{"formula": "non-crystalline In–Ga–Zn oxide with [In]:[Ga]:[Zn] = 1:4:1", "case": "Zn atom (neighbours O at 2.00, 2.01, 2.03, 2.08 and 2.31 Å; nearest metal Zn at 2.88 Å), pristine, quenched model 3", "xc": "HSE06 ΔSCF on r²SCAN geometries", "remark": "not checked against measurements; a learned potential made the glass", "Zn 2p BE shift vs. mean Zn BE of the defect-free film [eV]": 0.08}